Computed values

ScAlN2 (scandium aluminum nitride) in P63mc / r²SCAN+rVV10 / formation enthalpy: -1.75 eV per atom
Ba-Sr-Cu compound Ba2Sr2Cu15 in R-3m / PBE / formation enthalpy: 0.01 eV per atom